r2SCAN gives CrIr5Rh2 (I4/mmm) a net magnetic moment of 0.12 μB/atom. r2SCAN gives In2La3Mg (P-3m1) a mean Bader charge (La) of 1.08 e, a mean Bader charge (Mg) of -0.10 e and a mean Bader charge (In) of -1.57 e. r2SCAN gives Al2NiPt8 (C2/m) an elastic constant (C44) of 102 GPa, an elastic constant (C55) of 50.3 GPa, an elastic constant (C66) of 94.5 GPa, an elastic constant (C15) of -16.3 GPa, an elastic constant (C25) of 5.8 GPa and an elastic constant (C35) of 15.5 GPa. r2SCAN+U gives F6MnMo (R-3) an electron density of states mass of 10 m_e, an effective density of conduction states at 300 K of 8.3e+20 per cm³, a distance to the next conduction band of its spin of 3.00 eV, a distance to the conduction bottom of the other spin of 1.13 eV, a hole mass of 4.9 m_e and a hole density of states mass of 12 m_e.